B3LYP-D4/C-PCM gives the earliest transition state on the aqueous Br2 oxidation path of the Zn-Se bond of the ZnSe cluster Zn(OH)(H2O)2-SeH (3 further explicit waters, etchant at 1 mol/L, multistep oxidation; at this point: Se-Br forms) a Zn-Se distance (bond to the leaving group) of 2.411 Å and a magnitude of the imaginary frequency of 71 cm-1.